## cubic GaAs(110)/orthorhombic ZrGeTe4(010)
r2SCAN+rVV10 results
ideal work of separation (W_sep): 0.345 J m⁻²
shortest interfacial contact distance: 2.98 Å
dipole potential step across the interface: 0.483 eV

## Fm-3m ZrC(100) on Pmmn CuTe(001), fit 2
r2SCAN+rVV10 results
ideal work of separation (W_sep): 0.502 J m⁻²
shortest interfacial contact distance: 3.22 Å
Φ(ZrC) − Φ(CuTe): -0.542 eV